Calculated properties

Calculations on N_i-Sc_Al in wurtzite aluminium nitride (P63mc, no. 186) (charge 0, spin 1/2, about Cs symmetry, nucleus: Al with 4 N at 1.87 to 1.90 Å, 4.57 Å from the atom with the most spin, mean of 2 alike) with DD-PBE0 on HSE06 geometries yield a quadrupole coupling eQVzz/h of ²⁷Al of -2.23 MHz and a net spin on the atom (in its Voronoi cell) of 0.002 electrons. Calculations on Si_Al-Si_Al in theta-aluminum(III) oxide (C2/m, no. 12) (charge -1, spin 1/2, on the Al site with 4 O at a mean 1.77 Å and the Al site with 6 O at a mean 1.93 Å, about Cs symmetry, nucleus: Al with 6 O at 1.82 to 2.05 Å, 4.78 Å from the atom with the most spin) with DD-PBE0 on HSE06 geometries (remark: this charge is never the stable one) yield a quadrupole coupling eQVzz/h of ²⁷Al of 5.13 MHz and a net spin on the atom (in its Voronoi cell) of 0.007 electrons.